Calculated properties

formula  case  theory  ²⁷Al quadrupolar coupling constant [MHz]  spin-up minus spin-down electron count in the atom's Voronoi cell [electrons]
wurtzite aluminum nitride  Sc$_\text{Al}$-N$_\text{i}$ pair, charge +1, spin 1, about Cs symmetry, nucleus: Al with 4 N at 1.84 to 1.91 Å, 2.6 Å from the atom with the most spin, mean of 2 alike  r2SCAN on HSE06 geometries  12.9  0.032